First-principles data

According to RPBE//rev-vdW-DF2, NiCp2 adsorbed on Ni/Si-terminated NiSi(111) precovered with 1.9 (Cp) per nm² (1.54 nm² cell) (remark: the same calculation in rev-vdW-DF2 missed its lab check on clean surfaces) has an adsorption energy, with more negative values meaning stronger binding of -0.13 eV and an adsorption energy relative to that on the clean surface (positive = destabilized) of 0.54 eV.